Computed values

## Nb$_{4}$W$_{2}$Mo$_{3}$(11$\bar{2}$0) surface [P$\bar{3}$m1], slab thickness = 9.0 Å
r2SCAN+SOC results
work function Φ: 4.54 eV

## TiMnSb(001) surface [P4/nmm], slab thickness = 12.1 Å
r2SCAN+rVV10 results
work function Φ: 3.61 eV

## BaZnSn$_{2}$(001) surface [Cmcm], slab thickness = 7.1 Å
HSE06 results
remark: doubtful
work function Φ: 3.88 eV

## Hf$_{5}$TiN$_{5}$(100) surface [C2/m], slab thickness = 4.7 Å
r2SCAN results
work function Φ: 3.34 eV

## Al8Si [I4/mmm], (101) surface, 14.4 Å film
HSE12 results
work function Φ: 4.19 eV

## ZrTaCoSi$_{2}$(100) surface [I$\bar{4}$m2], slab thickness = 3.8 Å
r2SCAN results
remark: doubtful
work function Φ: 4.02 eV

## TaNiGa(11$\bar{2}$0) surface [P$\bar{6}$m2], slab thickness = 4.1 Å
optPBE-vdW results
work function Φ: 4.63 eV

## U$_{2}$PtC$_{2}$(110) surface [I4/mmm], slab thickness = 9.8 Å
r2SCAN results
work function Φ: 2.83 eV

## MnIr5, (010) film, about 11 Å thick
PBEsol results
work function Φ: 5.44 eV

## Mn2Fe2Co [Fmmm], (010) surface, 7.9 Å film
WC results
work function Φ: 4.75 eV

## Zr8CN2 [C2/m], (001) surface, 14.6 Å film
SOGGA results
work function Φ: 3.93 eV

## YIrSn(001) surface [Pnma], slab thickness = 8.0 Å
r2SCAN results
work function Φ: 3.37 eV

## InGaTe2, neutral Te-on-Ga antisite in a sheet, 36-atom cell
LDA results
remark: doubtful
work function Φ: 4.62 eV

## Cr$_{2}$GaN(11$\bar{2}$0) surface [R3m], slab thickness = 8.5 Å
PBEsol results
remark: doubtful
work function Φ: 4.25 eV

## V$_{2}$CSn MAX phase(11$\bar{2}$0) surface, slab thickness = 6.2 Å
PBEsol results
work function Φ: 4.05 eV

## GaAl$_{5}$(11$\bar{2}$0) surface [P$\bar{6}$m2], slab thickness = 7.1 Å
MS0 results
work function Φ: 4.17 eV

## HfTi2O [Cmmm], (100) surface, 11.4 Å film
PBEsol results
work function Φ: 4.00 eV

## TiNiAl$_{2}$(110) surface [P4/mmm], slab thickness = 10.0 Å
PBEsol results
work function Φ: 4.45 eV

## KOsOCl4, Cs substituting for K in a sheet, 1 in 4
HSE06 results
remark: doubtful: this k-mesh is coarse for a metal
work function Φ: 7.12 eV

## CeRuSn(010) surface [C2/m], slab thickness = 7.1 Å
HSE06 results
work function Φ: 3.80 eV

## Y$_{2}$Hf$_{2}$Ir$_{3}$(10$\bar{1}$1) surface [R$\bar{3}$m], slab thickness = 11.7 Å
HSE06 results
work function Φ: 3.10 eV

## Ca$_{2}$RuSi$_{2}$(010) surface [C2/m], slab thickness = 6.4 Å
r2SCAN+rVV10 results
work function Φ: 3.66 eV

## MgScRhZn(110) surface [F$\bar{4}$3m], slab thickness = 11.3 Å
PBEsol results
work function Φ: 3.89 eV

## ScZrS [P4/nmm], (100) surface, 3.6 Å film
SG4 results
work function Φ: 3.22 eV